When LuGa2AlO6 [Cm] is calculated with DFT-PBE, the hole mass (harmonic mean over directions) is 0.989 m_e.